Simulation summary

With hybrid DFT (HSE06), we obtain for the Ta interstitial in β-Si$_{3}$N$_{4}$ in P6$_{3}$/m, no. 176 (charge -2, spin 1/2, about C1 symmetry, nucleus: Si with 4 N at 1.83 to 1.93 Å, 2.85 Å from the atom with the most spin) (remark: a lower, rearranged state exists; the isotropic part lacks core polarization) a ²⁹Si Fermi contact term of 39.8 MHz and a ²⁹Si anisotropic hyperfine parameter b (with A∥ = a + 2b) of 1.46 MHz.
Calculations on a pair made of the Co interstitial and a substitutional Al impurity in Si (charge 0, spin 1, about C3v symmetry, nucleus: Si with 4 Si at 2.34 to 2.39 Å and 1 Co at 2.47 Å, 2.47 Å from the atom with the most spin, mean of 3 alike) with r2SCAN on HSE06 geometries (remark: the isotropic part lacks core polarization) yield a ²⁹Si Fermi contact term of -9.01 MHz and a ²⁹Si anisotropic hyperfine parameter b (with A∥ = a + 2b) of 1.16 MHz.